DFT results

- amorphous TiO2 surface bearing 4.1 OH groups per nm², H2 adsorbed on a full inhibitor layer of (dimethylamino)trimethylsilane (bound by SiMe3(NMe2) + H* → SiC3H9* + C2H7N; 3.4 per nm²), supercell area 1.46 nm², p_gas = 10 Pa: transition-state theory on rev-vdW-DF2//r2SCAN+rVV10 (remark: r2SCAN+rVV10 missed its lab check on layers' densities and losses; one patch of a glass that a learned potential made) log10 of the equilibrium fractional coverage by the intact molecule, ignoring reactions (250 °C) -8.3
- methyl-functionalized amorphous SiO2 (model of SiOCH) with 2.8 Si-CH3/nm² and 1.4 OH/nm², bis(ethylcyclopentadienyl)ruthenium adsorbed on a full inhibitor layer of benzoic acid (bound by PhCOOH + OH* → C7H5O2* + H2O; 0.7 per nm²), supercell area 1.45 nm², p_gas = 10 Pa: transition-state theory on ωB97M-V//r2SCAN+rVV10 (remark: not checked against measurements; one patch of a glass that a learned potential made; the slab may have a lower form; with estimated vibrations) log10 of the equilibrium fractional coverage by the intact molecule, ignoring reactions (250 °C) -6.4